Calculated properties

At the MACE-MPA-0 (machine-learned potential) level, the (110) facet of alpha-ThSiO4 (7.6 Å thick layer) shows a surface energy of 1.1 J/m2.
At the DFT (PBEsol) level, the (001) surface of PaC2 [I4/mmm] (15.2 Å film) shows a surface energy of 1.8 J/m2.
According to DFT (PBE), the (110) facet of NiPdSi [F-43m] (3.9 Å thick layer) has a surface energy of 1.3 J/m2.
At the MACE-MPA-0 (machine-learned potential) level, the (100) facet of W2FeB2 [Immm] (6.3 Å thick layer) shows a surface energy of 4.0 J/m2.
At the rigid-ion Morse (force field) level, the (100) facet of TiSiO4 [Cmmm] (12.5 Å thick layer) shows a surface energy of 1.9 J/m2.
At the DFT (PBE) level, the (010) facet of In2AlN3 [Imm2] (20.3 Å thick layer) (remark: doubtful: it includes the strain energy of another functional's geometry) shows a surface energy of 1.5 J/m2.
At the SCAN level, the (11-20) facet of ordered Ga0.75Al0.25P0.75As0.25 [R3m] (3.9 Å thick layer) (remark: doubtful: it includes the strain energy of another functional's geometry) shows a surface energy of 0.7 J/m2.
According to DFT (PBE), the (100) facet of Na2LiTe3 [Cmcm] (14.1 Å thick layer) (remark: doubtful: it includes the strain energy of another functional's geometry) has a surface energy of 0.3 J/m2.
According to MACE-MPA-0 (machine-learned potential), the (11-20) surface of In2CS [P3m1] (5.7 Å film) has a surface energy of 0.6 J/m2.
According to DFT (r2SCAN), the (10-10) facet of Hf2ZrCN2 [P-3m1] (8.4 Å thick layer) (remark: doubtful: it includes the strain energy of another functional's geometry) has a surface energy of 2.9 J/m2.
According to DFT (PBE), the (10-10) facet of ZrTi2N3 [P-3m1] (5.4 Å thick layer) has a surface energy of 2.6 J/m2.
At the DFT (LDA) level, the (100) facet of AlTaO4 [C2/m] (17.4 Å thick layer) (remark: doubtful: it includes the strain energy of another functional's geometry) shows a surface energy of 1.8 J/m2.
At the MACE-MPA-0 (machine-learned potential) level, the (001) facet of AgFeAs [P4/nmm] (12.2 Å thick layer) shows a surface energy of 0.6 J/m2.
At the DFT (r2SCAN) level, the (10-10) surface of Ta2ZrN3 [P-62m] (9.2 Å film) shows a surface energy of 3.0 J/m2.
At the vdW-DF level, the (110) facet of CdTe (6.9 Å thick layer) (remark: doubtful: it includes the strain energy of another functional's geometry) shows a surface energy of 0.3 J/m2.
According to PET-OMat-S (machine-learned potential), the (11-20) facet of ordered In0.5Al0.5As0.5Sb0.5 [R3m] (4.3 Å thick layer) has a surface energy of 0.3 J/m2.
At the WC level, the (110) surface of YScN2 [P4/mmm] (7.1 Å film) (remark: doubtful: it includes the strain energy of another functional's geometry) shows a surface energy of 1.1 J/m2.
At the DFT (PBEsol) level, the (100) facet of ordered W0.5Mo0.5 [Cmmm] (4.7 Å thick layer) shows a surface energy of 4.1 J/m2.
According to PET-OMat-S (machine-learned potential), the (100) facet of ordered HfGe0.5Si1.5 [C2] (6.6 Å thick layer) has a surface energy of 1.6 J/m2.
At the DFT (PBE) level, the (010) facet of MoPt2-type VPt2 (3.8 Å thick layer) (remark: doubtful: it includes the strain energy of another functional's geometry) shows a surface energy of 2.7 J/m2.
According to PET-OMat-S (machine-learned potential), the (11-20) surface of CaCuP [P63/mmc] (8.0 Å film) has a surface energy of 1.1 J/m2.
According to PBE+D3(BJ), the (110) surface of Cs [Fm-3m] (8.1 Å film) (remark: doubtful: it includes the strain energy of another functional's geometry) has a surface energy of 0.1 J/m2.
At the DFT (r2SCAN) level, the (0001) facet of Sc2O3 [R-3c] (7.2 Å thick layer) shows a surface energy of 1.4 J/m2.
At the TPSS level, the (001) surface of B20 RuGe [P213] (9.8 Å film) (remark: doubtful: it includes the strain energy of another functional's geometry) shows a surface energy of 1.9 J/m2.